Simulation summary

CdIn₂SiO₆ (No. 187); DFT-PBE (remark: doubtful: it includes the strain energy of another functional's geometry); formation enthalpy: -1.49 eV atom⁻¹
HfTi3N4 (C2/m), +1.5% biaxial strain in the (001) plane; GFN1-xTB (tight binding); mean atomic volume: 9.5 Å³/atom